| compound | method | remark | φ_Bn [eV] | φ_Bp [eV] |
|---|---|---|---|---|
| tetragonal Hf3Si2(100) on orthorhombic Sc2Se3(001) | r2SCAN+rVV10 with HSE06 band edges | this method failed a lab check: a barrier's change between two metals on one substrate | 0.19 | 1.06 |
| CdTe(001) with a Dy overlayer | r2SCAN with HSE06 band edges | this method failed a lab check: a barrier's change between two contacts on one III–V crystal; this method failed a lab check: a barrier's change between two nitrides or other such compounds on Si or Ge; 4f levels left out | -0.15 | 1.39 |
| anti-ThCr2Si2-type Gd2BiO2(001) on tetragonal Sr4P2O(001) | r2SCAN+rVV10 with HSE06 band edges | this method failed a lab check: a barrier's change between two metals on one substrate; 4f levels left out | 1.23 | 0.68 |
| AlGaN2(0001) with a NbB2 overlayer | r2SCAN with HSE06 band edges | this method failed its lab check | 2.61 | 1.57 |